[PET-OMat-S+D3(BJ) (machine-learned potential)] MgAs2 [I4122] (remark: without LO-TO splitting): ω_max(Γ) = 307 cm-1
[PBEsol] KNaS [P4/nmm, No. 129]: min. optical phonon freq. at Γ (imag. as negative) = 86.95 cm-1, direction-averaged optical dielectric constant = 3.375, mean long-wavelength refractive index = 1.837, refractive index difference ne − no = 0.003
[MACE-MPA-0 (machine-learned potential)] TiAg3 [P63/mmc, No. 194], (0001) biaxial strain, ε = +2% (remark: without LO-TO splitting): ω_max(Γ) = 185 cm-1
[MS2] NbRhGe [F-43m]: calculated energy gap = 0.83 eV